Simulation summary

vapor-phase oxidative addition (OA) step Ni(PF$_3$)$_3$ + CH$_4$ → NiH(CH$_3$)(PF$_3$)$_3$ by r2SCAN-D4 on a saddle from the learned potential OrbMol-v2 (remark: not checked against measurements; DFT didn't confirm this saddle) => singlet transition-state energy without ZPE relative to the free reactants 90.7 kJ mol⁻¹